Calculated properties

Formula & Symmetry & Case & Functional & Remark & Formation energy [eV] \\
\hline
MgScZr & P4/nmm, no. 129 & neutral interstitial O, pure-element reservoirs, 24-atom supercell & OFR2 & doubtful: it includes the strain energy of another functional's geometry & -5.7 \\